Computed values

Calculations on α-tungsten(110) (8.9 Å thick) with PBEsol yield a γ_surf of 3.6 J m⁻². When W (Im-3m) is measured, the mean surface energy is 2.9 J/m² (crystal-vapour). Calculations on a sheet of W3S4Se2 in Cm (2 layers) with PBE+D3(BJ) yield a nearest-neighbor distance averaged over all atoms of 2.436 Å, a vertical distance between the top and bottom atoms of 9.502 Å and a mean interlayer distance of 6.185 Å. Calculations on Cu3TaSe3S in R3m with r2SCAN yield a hole effective mass (harmonic mean over directions) of 0.653 m₀ and a mixing energy relative to Cu3TaS4 and Cu3TaSe4 in the P-43m structure of -2.164 meV/atom. With r2SCAN, we obtain for a neutral Mg vacancy (next to 8 Li, 2 Mg and 4 Si) in Li2MgSi in P-43m (pure-element reservoirs, 32-atom supercell) (remark: doubtful: it includes the strain energy of another functional's geometry) an energy of formation of 0.6 eV. Calculations on a neutral Sb interstitial in In2Al3As4Sb in Cm (30-atom cell) with HSE06 (remark: doubtful: a missing or small moment may come from starting with too little spin, or none) yield a theoretical highest occupied to lowest unoccupied eigenvalue gap of 0.000 eV, a total spin magnetic moment of the cell of 0.000 μB and a largest atomic spin magnetic moment of 0.000 μB. With HSE06@PBE, we obtain for NaGaS2 in I-42d a theoretical largest spacing between adjacent energy levels near the Fermi level of 3.620 eV and a theoretical highest occupied to lowest unoccupied eigenvalue gap of 3.620 eV. With r2SCAN+rVV10, we obtain for Se-site Sb (next to 3 W) in TaWS2Se2 in P3m1 (sublattice concentration 1/8) a DOS within ~0.4 eV of EF of 0.542 states/eV per atom. Calculations on Mo-site W in MoRu in P-6m2 (sublattice concentration 1/18) with PBEsol yield a ΔE_sub of 0.0 eV.